compound & system & functional & remark & result \\
\hline
the reaction CH2CNC* → CH2C* + CN* on Ni(111) & - & harmonic transition-state theory on optB88-vdW//rev-vdW-DF2 & the same calculation in rev-vdW-DF2 missed its lab check on barriers & log10 of the forward rate constant in s⁻¹ (200 °C) 9.5; log10 of the forward rate constant in s⁻¹ (300 °C) 10.2; log10 of the forward rate constant in s⁻¹ (400 °C) 10.7; log10 of the backward rate constant in s⁻¹ (300 °C, per site at unit coverages) 4.2 \\
reaction Ru(CH3)Cp(CO)2* + O* → Ru(CH3)Cp(CO)* + CO2* on Ru(0001) & - & harmonic transition-state theory on RPBE//rev-vdW-DF2 & a lower path, on which other bonds change too, may exist & log10 of the forward rate constant in s⁻¹ (200 °C, per site at unit coverages) -6.6; log10 of the forward rate constant in s⁻¹ (300 °C, per site at unit coverages) -3.3; log10 of the forward rate constant in s⁻¹ (400 °C, per site at unit coverages) -0.9; log10 of the backward rate constant in s⁻¹ (300 °C, per site at unit coverages) 2.4 \\
the reaction Al(iPr-amd)(C2H5)* → Al(iPr-amd)* + C2H5* on Al/Ni-terminated NiAl(110) & iPr-amd: N,N'-diisopropylacetamidinate & harmonic transition-state theory on r²SCAN+rVV10//rev-vdW-DF2 & the same calculation in rev-vdW-DF2 missed its lab check on barriers & log10 of the forward rate constant in s⁻¹ (200 °C) 7.6; log10 of the forward rate constant in s⁻¹ (300 °C) 8.7; log10 of the forward rate constant in s⁻¹ (400 °C) 9.5; log10 of the backward rate constant in s⁻¹ (300 °C, per site at unit coverages) 9.9 \\
HCOOH* + Cl* → HCOO* + HCl* step on the (110) surface of W & - & harmonic transition-state theory on r²SCAN+rVV10//rev-vdW-DF2 & the same calculation in rev-vdW-DF2 missed its lab check on barriers; a lower path, on which other bonds change too, may exist & log10 of the forward rate constant in s⁻¹ (200 °C, per site at unit coverages) -2.5; log10 of the forward rate constant in s⁻¹ (300 °C, per site at unit coverages) 0.4; log10 of the forward rate constant in s⁻¹ (400 °C, per site at unit coverages) 2.4; log10 of the backward rate constant in s⁻¹ (300 °C, per site at unit coverages) 10.2 \\
elementary step *AlH(N(CH$_3$)$_3$) → *AlH + *N(CH$_3$)$_3$ on the (111) surface of iridium & - & harmonic transition-state theory on RPBE//rev-vdW-DF2 & a bond is so stretched that an adsorbate may be little more than its pieces; the barrier may be far too high, as the path may not begin at the reactant's lowest pose & log10 of the forward rate constant in s⁻¹ (200 °C) 1.0; log10 of the forward rate constant in s⁻¹ (300 °C) 3.2; log10 of the forward rate constant in s⁻¹ (400 °C) 4.7 \\
reaction Mo((CH3)3CN)2(N(CH3)2)2* → Mo((CH3)3CN)2(CH3NCH2)(N(CH3)2)* + H* on Si-terminated tetragonal MoSi2(112) & - & harmonic transition-state theory on rev-vdW-DF2 & this method missed its lab check on barriers; the surface itself rearranges; the barrier may be far too high, as the path may not begin at the reactant's lowest pose & log10 of the forward rate constant in s⁻¹ (200 °C) -2.2; log10 of the forward rate constant in s⁻¹ (300 °C) 0.2; log10 of the forward rate constant in s⁻¹ (400 °C) 1.8; log10 of the backward rate constant in s⁻¹ (300 °C, per site at unit coverages) -0.2; log10 of the reaction probability per collision from the gas (300 °C) 0.0 \\
the reaction HCOO* → HCO* + O* on Mo(321) & - & harmonic transition-state theory on RPBE//rev-vdW-DF2 & - & log10 of the forward rate constant in s⁻¹ (200 °C) 3.9; log10 of the forward rate constant in s⁻¹ (300 °C) 5.4; log10 of the forward rate constant in s⁻¹ (400 °C) 6.4; log10 of the backward rate constant in s⁻¹ (300 °C, per site at unit coverages) -1.9 \\
reaction Al(CH3CH(CH2)CH3)(Me-amd)* → Al(CH3CH(CH2)CH3)* + Me-amd* on Al-terminated RuAl(100) & Me-amd: N,N'-dimethylacetamidinate & harmonic transition-state theory on optB88-vdW//rev-vdW-DF2 & the same calculation in rev-vdW-DF2 missed its lab check on barriers & log10 of the forward rate constant in s⁻¹ (200 °C) 5.9; log10 of the forward rate constant in s⁻¹ (300 °C) 7.4; log10 of the forward rate constant in s⁻¹ (400 °C) 8.4 \\
reaction 2 NH2* → NH3* + NH* on N/Ti-terminated TiN(100) & - & harmonic transition-state theory on RPBE//rev-vdW-DF2 & - & log10 of the forward rate constant in s⁻¹ (200 °C, per site at unit coverages) 7.8; log10 of the forward rate constant in s⁻¹ (300 °C, per site at unit coverages) 8.5; log10 of the forward rate constant in s⁻¹ (400 °C, per site at unit coverages) 9.0 \\
AlH$_3$(N(CH$_3$)$_3$)(ads) → AlH$_2$(N(CH$_3$)$_3$)(ads) + H(ads) on RhAl(110) (Al/Rh-terminated) & - & harmonic transition-state theory on r²SCAN+rVV10//rev-vdW-DF2 & the same calculation in rev-vdW-DF2 missed its lab check on barriers; it probably has a faster way to split & log10 of the forward rate constant in s⁻¹ (200 °C) 12.9; log10 of the forward rate constant in s⁻¹ (300 °C) 12.9; log10 of the forward rate constant in s⁻¹ (400 °C) 13.0; log10 of the backward rate constant in s⁻¹ (300 °C, per site at unit coverages) 12.5; log10 of the reaction probability per collision from the gas (300 °C) 0.0 \\
reaction cod* → cyclo[CH2CH2CHCHCH2CHCHCH]* + H* on Al-terminated θ-CuAl2(001) & cod: 1,5-cyclooctadiene & harmonic transition-state theory on r²SCAN+rVV10//rev-vdW-DF2 & the same calculation in rev-vdW-DF2 missed its lab check on barriers & log10 of the forward rate constant in s⁻¹ (200 °C) -1.3; log10 of the forward rate constant in s⁻¹ (300 °C) 1.1; log10 of the forward rate constant in s⁻¹ (400 °C) 2.7; log10 of the backward rate constant in s⁻¹ (300 °C, per site at unit coverages) 3.9; log10 of the reaction probability per collision from the gas (300 °C) -4.0 \\
the reaction SiH3SiH2* → SiH3* + SiH2* on Ni/Si-terminated NiSi(111) & - & harmonic transition-state theory on RPBE//rev-vdW-DF2 & the saddle has no imaginary mode on a rigid slab; an earlier saddle may be higher & log10 of the forward rate constant in s⁻¹ (200 °C) 8.5; log10 of the forward rate constant in s⁻¹ (300 °C) 9.0; log10 of the forward rate constant in s⁻¹ (400 °C) 9.4; log10 of the backward rate constant in s⁻¹ (300 °C, per site at unit coverages) 4.7 \\
NH$_3$* + O* → NH$_2$* + OH* step on the (0001) surface of Co & - & harmonic transition-state theory on r²SCAN+rVV10//rev-vdW-DF2 & the same calculation in rev-vdW-DF2 missed its lab check on barriers; a lower minimum lies just before the saddle & log10 of the forward rate constant in s⁻¹ (200 °C, per site at unit coverages) 6.2; log10 of the forward rate constant in s⁻¹ (300 °C, per site at unit coverages) 7.4; log10 of the forward rate constant in s⁻¹ (400 °C, per site at unit coverages) 8.2 \\
NH$_2$NH(ads) → NHNH(ads) + H(ads) on the Cu(111) surface & - & harmonic transition-state theory on r²SCAN+rVV10//rev-vdW-DF2 & the same calculation in rev-vdW-DF2 missed its lab check on barriers & log10 of the forward rate constant in s⁻¹ (200 °C) -1.2; log10 of the forward rate constant in s⁻¹ (300 °C) 1.4; log10 of the forward rate constant in s⁻¹ (400 °C) 3.3; log10 of the backward rate constant in s⁻¹ (300 °C, per site at unit coverages) 5.0 \\
the reaction (CH3)2NNH2* → CH3N(CH2)NH2* + H* on Mo/N-terminated β-Mo2N(001) & - & harmonic transition-state theory on optB88-vdW//rev-vdW-DF2 & the same calculation in rev-vdW-DF2 missed its lab check on barriers & log10 of the forward rate constant in s⁻¹ (200 °C) 6.3; log10 of the forward rate constant in s⁻¹ (300 °C) 7.3; log10 of the forward rate constant in s⁻¹ (400 °C) 8.1; log10 of the backward rate constant in s⁻¹ (300 °C, per site at unit coverages) 2.4; log10 of the reaction probability per collision from the gas (300 °C) 0.0 \\
reaction cyclo[CH2CH2CH2CH2CH2]* → cyclo[CH2CH2CH2CH2CH]* + H* on Al-terminated γ-TiAl(110) & - & harmonic transition-state theory on rev-vdW-DF2 & this method missed its lab check on barriers & log10 of the forward rate constant in s⁻¹ (200 °C) -1.6; log10 of the forward rate constant in s⁻¹ (300 °C) 0.8; log10 of the forward rate constant in s⁻¹ (400 °C) 2.4; log10 of the backward rate constant in s⁻¹ (300 °C, per site at unit coverages) 2.5; log10 of the reaction probability per collision from the gas (300 °C) -11.8 \\